[ωB97M-V/SMD//B3LYP-D4 with no outer waters] aqueous [VO2(C6H5O2)(OH)]⁻ ion, tetrahedral, singlet, ligand bound by 1 phenolic O, protonated at phenolic O; ligand, in any protonation state: catecholate: Wiberg bond order from V to the ligand's phenolic O = 0.66, Wiberg bond order from V to oxo = 1.71, Wiberg bond order from V to hydroxide = 0.78